First-principles data

compound; case; theory; remark; A_iso(¹¹⁵In) [MHz]; smallest-magnitude eigenvalue of the In-115 hyperfine matrix [MHz]; ¹¹⁵In A-tensor principal value (middle by absolute value) [MHz]; A_max(¹¹⁵In) (hyperfine principal value of largest magnitude) [MHz]
amorphous oxide of In and Zn in the atomic ratio 1:3; "In atom (neighbours O at 2.11, 2.11, 2.13, 2.13 and 2.18 Å; nearest metal Zn at 3.00 Å; 3.53 Å from the defect) at interstitial H (charge 0; as H on metal; nearest metals Zn at 1.7 Å, Zn at 2.1 Å, Zn at 2.5 Å, Zn at 2.8 Å and Zn at 3.1 Å)"; DFT-r2SCAN; "a learned potential made the glass; the structure isn't a minimum in HSE06; this method's Ga and In couplings were 30 to 70% too small in two measured radicals; the isotropic part lacks core polarization; this form is never the stable one in HSE06"; -22.2; -21.5; -22.1; -22.9
amorphous In-Ga-Zn oxide (In:Ga:Zn = 1:1:4); "In atom (neighbours O at 2.06, 2.08 and 2.08 Å; nearest metal Zn at 3.07 Å; 1.89 Å from the defect) with the most spin in its sphere at an O vacancy holding one H (charge 0; as H on metal; the missing O was bonded to 2 In and 2 Zn; nearest metals In at 1.9 Å, In at 2.2 Å, Zn at 2.3 Å, Zn at 2.5 Å and In at 3.5 Å)"; HSE06 on r²SCAN geometries; "not checked against measurements; a learned potential made the glass; it may ionize in a larger cell; this method's Ga and In couplings were 30 to 70% too small in two measured radicals; the isotropic part lacks core polarization; this form is never the stable one in HSE06"; 2503; 2415; 2421; 2672
amorphous In-Zn oxide (In:Zn = 2:1); "In atom (neighbours O at 2.13, 2.17, 2.17, 2.21, 2.21 and 2.24 Å; nearest metal Zn at 3.13 Å; 4.57 Å from the defect) at interstitial H (charge 0; as H on metal; nearest metals Zn at 1.7 Å, In at 2.3 Å, Zn at 2.4 Å, Zn at 2.6 Å and In at 3.2 Å)"; DFT-r2SCAN; "a learned potential made the glass; the structure isn't a minimum in HSE06; this method's Ga and In couplings were 30 to 70% too small in two measured radicals; the isotropic part lacks core polarization; this form is never the stable one in HSE06"; -35.2; -27.6; -38.5; -39.4
low-density a-InGaZnO₄ model with ρ = 5.53 g·cm⁻³; "In atom (neighbours O at 2.10, 2.13, 2.19, 2.22, 2.26 and 2.27 Å; nearest metal Zn at 3.06 Å; 4.82 Å from the defect) at an O vacancy (charge +1; the missing O was bonded to 3 In and 1 Ga; nearest metals Ga at 1.8 Å, In at 2.3 Å, In at 2.5 Å, In at 2.7 Å and Ga at 3.3 Å)"; LAK on r²SCAN geometries; "not checked against measurements; a learned potential made the glass; the isotropic part lacks core polarization; this form is never the stable one in HSE06"; 88.0; 84.0; 85.0; 96.0
amorphous InGaZnO_x (In/Ga/Zn molar ratio 2/1/1); "In atom (neighbours O at 2.13, 2.20, 2.21, 2.23, 2.23 and 2.25 Å; nearest metal Zn at 3.08 Å; 4.31 Å from the defect) at interstitial H (charge 0; as H on metal; nearest metals Zn at 1.7 Å, In at 2.5 Å, Ga at 2.6 Å, In at 2.7 Å and In at 2.7 Å)"; LAK on r²SCAN geometries; "a learned potential made the glass; the isotropic part lacks core polarization; this form is never the stable one in HSE06"; -52.4; -50.1; -53.2; -54.0
amorphous In-Zn oxide (In:Zn = 5:1); "In atom (neighbours O at 2.03, 2.08, 2.13, 2.19 and 2.29 Å; nearest metal In at 3.03 Å; 4.98 Å from the defect) at an O vacancy holding one H (charge 0; as H on metal; the missing O was bonded to 3 In and 1 Zn; nearest metals Zn at 2.1 Å, In at 2.1 Å, In at 2.2 Å, In at 2.4 Å and In at 3.4 Å)"; LAK on r²SCAN geometries; "not checked against measurements; a learned potential made the glass; it may ionize in a larger cell; the isotropic part lacks core polarization; this form is never the stable one in HSE06"; 5.7; 1.7; 2.1; 13.2
amorphous In-Zn oxide (In:Zn = 1:5); "In atom (neighbours O at 2.15, 2.16, 2.22 and 2.23 Å; nearest metal Zn at 2.93 Å; 1.97 Å from the defect) with the most spin in its sphere at an O vacancy (charge +1; the missing O was bonded to 3 In; nearest metals In at 2.0 Å, In at 2.0 Å, In at 2.2 Å, Zn at 3.2 Å and Zn at 3.2 Å)"; LAK on r²SCAN geometries; "not checked against measurements; a learned potential made the glass; it may ionize in a larger cell; the isotropic part lacks core polarization; this form is never the stable one in HSE06"; 2282; 2217; 2219; 2410
amorphous oxide of In and Ga in the atomic ratio 3:1; "In atom (neighbours O at 2.02, 2.05, 2.12 and 2.18 Å; nearest metal Ga at 3.11 Å; 2.12 Å from the defect) at an O vacancy (charge +1; the missing O was bonded to 3 In and 1 Ga; nearest metals In at 2.1 Å, In at 2.1 Å, Ga at 2.4 Å, In at 2.6 Å and In at 3.6 Å)"; LAK on r²SCAN geometries; "not checked against measurements; a learned potential made the glass; it may ionize in a larger cell; the isotropic part lacks core polarization; this form is never the stable one in HSE06"; 757; 717; 722; 832
amorphous InGaZnO_x (In/Ga/Zn molar ratio 4/1/1); "In atom (neighbours O at 2.07, 2.16, 2.18, 2.23 and 2.27 Å; nearest metal In at 3.19 Å; 2.17 Å from the defect) at an O vacancy (charge +1; the missing O was bonded to 4 In; nearest metals In at 2.2 Å, In at 2.2 Å, In at 2.3 Å, In at 2.7 Å and In at 3.8 Å)"; DFT-r2SCAN; "not checked against measurements; a learned potential made the glass; it may ionize in a larger cell; this method's Ga and In couplings were 30 to 70% too small in two measured radicals; the isotropic part lacks core polarization; this form is never the stable one in HSE06"; 757; 739; 740; 792
amorphous InGaZnO_x (In/Ga/Zn molar ratio 5/1/6); "In atom (neighbours O at 2.02, 2.06, 2.14, 2.17 and 2.19 Å; nearest metal Ga at 3.07 Å; 2.64 Å from the defect) at an O vacancy (charge +1; the missing O was bonded to 1 In, 1 Ga and 2 Zn; nearest metals Ga at 1.7 Å, Zn at 1.8 Å, Zn at 2.0 Å, In at 2.6 Å and Zn at 3.3 Å)"; LAK on r²SCAN geometries; "not checked against measurements; a learned potential made the glass; the isotropic part lacks core polarization; this form is never the stable one in HSE06"; -57.8; -52.1; -59.5; -61.9
amorphous oxide of In and Zn in the atomic ratio 1:1; "In atom (neighbours O at 2.11, 2.16, 2.16, 2.22, 2.26 and 2.28 Å; nearest metal Zn at 2.97 Å; 5.42 Å from the defect) at an O vacancy (charge +1; the missing O was bonded to 1 In and 2 Zn; nearest metals Zn at 1.7 Å, Zn at 2.0 Å, In at 2.4 Å, In at 3.4 Å and Zn at 3.6 Å)"; HSE06 on r²SCAN geometries; "not checked against measurements; a learned potential made the glass; the structure isn't a minimum in HSE06; it may ionize in a larger cell; this method's Ga and In couplings were 30 to 70% too small in two measured radicals; the isotropic part lacks core polarization; this form is never the stable one in HSE06"; 49.4; 47.7; 47.9; 52.6
amorphous InGaZnO_x (In/Ga/Zn molar ratio 2/1/2); "In atom (neighbours O at 2.06, 2.09, 2.12, 2.17 and 2.29 Å; nearest metal In at 3.00 Å; 2.29 Å from the defect) at an O vacancy (charge +1; the missing O was bonded to 2 In and 2 Zn; nearest metals In at 2.3 Å, In at 2.3 Å, Zn at 2.7 Å, Zn at 3.1 Å and In at 3.7 Å)"; LAK on r²SCAN geometries; "not checked against measurements; a learned potential made the glass; it may ionize in a larger cell; the isotropic part lacks core polarization; this form is never the stable one in HSE06"; 204; 199; 200; 214
amorphous InGaZnO_x (In/Ga/Zn molar ratio 4/2/3); "In atom (neighbours O at 2.08, 2.11, 2.12, 2.19 and 2.19 Å; nearest metal Ga at 2.97 Å; 2.96 Å from the defect) at an O vacancy (charge +1; the missing O was bonded to 1 In and 2 Ga; nearest metals Ga at 1.8 Å, In at 1.9 Å, Ga at 2.9 Å, In at 3.0 Å and Zn at 3.3 Å)"; LAK on r²SCAN geometries; "not checked against measurements; a learned potential made the glass; the isotropic part lacks core polarization; this form is never the stable one in HSE06"; -51.0; -50.0; -50.3; -52.7
amorphous In-Ga oxide (In:Ga = 1:2); "In atom (neighbours O at 2.09, 2.15, 2.18 and 2.20 Å; nearest metal Ga at 3.23 Å; 1.9 Å from the defect) with the most spin in its sphere at an O vacancy (charge +1; the missing O was bonded to 1 In and 2 Ga; nearest metals In at 1.9 Å, Ga at 1.9 Å, Ga at 2.3 Å, Ga at 3.1 Å and Ga at 3.7 Å)"; LAK on r²SCAN geometries; "not checked against measurements; a learned potential made the glass; the isotropic part lacks core polarization; this form is never the stable one in HSE06"; 2088; 2019; 2023; 2221
amorphous InGaZnO_x (In/Ga/Zn molar ratio 2/3/1); "In atom (neighbours O at 2.10, 2.11, 2.16, 2.18 and 2.22 Å; nearest metal Ga at 3.14 Å; 2.83 Å from the defect) at interstitial H (charge 0; as H on metal; nearest metals Zn at 1.9 Å, Zn at 1.9 Å, In at 2.8 Å, In at 3.0 Å and Ga at 3.2 Å)"; HSE06 on r²SCAN geometries; "a learned potential made the glass; this method's Ga and In couplings were 30 to 70% too small in two measured radicals; the isotropic part lacks core polarization; this form is never the stable one in HSE06"; -35.6; -34.6; -36.1; -36.3
amorphous oxide of In and Ga in the atomic ratio 1:5; "In atom (neighbours O at 2.13, 2.16, 2.20, 2.25 and 2.39 Å; nearest metal Ga at 3.00 Å; 2.0 Å from the defect) with the most spin in its sphere at an O vacancy (charge +1; the missing O was bonded to 1 In and 2 Ga; nearest metals In at 2.0 Å, Ga at 2.0 Å, Ga at 3.1 Å, Ga at 3.1 Å and Ga at 3.5 Å)"; DFT-r2SCAN; "not checked against measurements; a learned potential made the glass; this method's Ga and In couplings were 30 to 70% too small in two measured radicals; the isotropic part lacks core polarization; this form is never the stable one in HSE06"; 3046; 2987; 2992; 3161
amorphous oxide of In and Ga in the atomic ratio 1:1; "In atom (neighbours O at 2.02, 2.15, 2.18, 2.18, 2.24 and 2.25 Å; nearest metal In at 3.13 Å; 5.2 Å from the defect) at an O vacancy holding one H (charge 0; as H on metal; the missing O was bonded to 3 Ga; nearest metals Ga at 1.8 Å, In at 2.0 Å, Ga at 2.7 Å, Ga at 3.3 Å and Ga at 3.4 Å)"; HSE06 on r²SCAN geometries; "not checked against measurements; a learned potential made the glass; this method's Ga and In couplings were 30 to 70% too small in two measured radicals; the isotropic part lacks core polarization; this form is never the stable one in HSE06"; 53.2; 50.8; 50.9; 57.8
amorphous InGaZnO_x (In/Ga/Zn molar ratio 3/2/1); "In atom (neighbours O at 2.05, 2.06, 2.07 and 2.08 Å; nearest metal Ga at 3.31 Å; 4.29 Å from the defect) at an O vacancy (charge +1; the missing O was bonded to 3 In; nearest metals In at 2.1 Å, In at 2.4 Å, In at 3.2 Å, In at 3.3 Å and Ga at 3.5 Å)"; LAK on r²SCAN geometries; "not checked against measurements; a learned potential made the glass; it may ionize in a larger cell; the isotropic part lacks core polarization; this form is never the stable one in HSE06"; 278; 275; 276; 283
am-In₂O₃; "In atom (neighbours O at 2.06, 2.08, 2.11 and 2.16 Å; nearest metal In at 3.32 Å; 4.98 Å from the defect) at an O vacancy (charge +1; the missing O was bonded to 4 In; nearest metals In at 2.0 Å, In at 2.2 Å, In at 2.3 Å, In at 2.7 Å and In at 3.4 Å)"; DFT-r2SCAN; "not checked against measurements; a learned potential made the glass; it may ionize in a larger cell; this method's Ga and In couplings were 30 to 70% too small in two measured radicals; the isotropic part lacks core polarization; this form is never the stable one in HSE06"; 151; 149; 149; 155
amorphous InGaZnO_x (In/Ga/Zn molar ratio 3/1/2); "In atom (neighbours O at 2.10, 2.15, 2.17, 2.20, 2.21 and 2.21 Å; nearest metal Zn at 2.93 Å; 4.2 Å from the defect) at interstitial H (charge 0; as H on metal; nearest metals Zn at 1.7 Å, In at 2.6 Å, In at 2.7 Å, Zn at 3.0 Å and Ga at 3.0 Å)"; HSE06 on r²SCAN geometries; "a learned potential made the glass; the structure isn't a minimum in HSE06; this method's Ga and In couplings were 30 to 70% too small in two measured radicals; the isotropic part lacks core polarization; this form is never the stable one in HSE06"; 15.6; 12.5; 13.1; 21.2
amorphous In-Ga-Zn oxide (In:Ga:Zn = 1:1:2); "In atom (neighbours O at 2.04, 2.12, 2.13, 2.30, 2.36 and 2.38 Å; nearest metal Zn at 2.99 Å; 3.72 Å from the defect) at an O vacancy (charge +1; the missing O was bonded to 1 In and 3 Zn; nearest metals Zn at 1.9 Å, In at 1.9 Å, Zn at 2.3 Å, Zn at 2.5 Å and Zn at 3.5 Å)"; HSE06 on r²SCAN geometries; "not checked against measurements; a learned potential made the glass; this method's Ga and In couplings were 30 to 70% too small in two measured radicals; the isotropic part lacks core polarization; this form is never the stable one in HSE06"; 17.0; 15.4; 16.0; 19.6
amorphous In-Ga-Zn oxide (In:Ga:Zn = 1:3:2); "In atom (neighbours O at 2.04, 2.16, 2.18, 2.21, 2.21 and 2.30 Å; nearest metal Ga at 2.98 Å; 4.09 Å from the defect) at interstitial H (charge 0; as H on metal; nearest metals Zn at 1.6 Å, Ga at 2.5 Å, Zn at 2.8 Å, Ga at 3.0 Å and In at 3.2 Å)"; LAK on r²SCAN geometries; "a learned potential made the glass; the structure isn't a minimum in HSE06; the isotropic part lacks core polarization; this form is never the stable one in HSE06"; -25.6; -22.0; -27.3; -27.7